DFT results

formula  symmetry  case  method  E_vac − E_F [eV]
B2 PtAl  Pm-3m  (110) surface, 8.6 Å film  DFT (PBEsol)  4.78